DFT results

ditantalum silicide (#140), [110] axis strained uniaxially by +1.6% by r2SCAN+SOC -> average volume per atom 16.1 Å3/atom
NaPbRhH6 (F-43m) by MACE-MPA-0 (machine-learned potential) -> average volume per atom 11.5 Å3/atom
Pb2CdSnS4 (#99), +0.5% isotropic strain within the (001) plane by PET-OMat-S (machine-learned potential) -> average volume per atom 25.4 Å3/atom
Au3BiSe4 (C2/m) by DFT-PBEsol -> average volume per atom 22.5 Å3/atom